| compound | space group | theory | polycrystalline transverse sound velocity [km/s] | Debye temperature from elastic constants [K] |
|---|---|---|---|---|
| Zn$_2$Cd$_3$S$_3$Te$_2$ | C2 | Stillinger-Weber (force field) | 2.385 | 267.6 |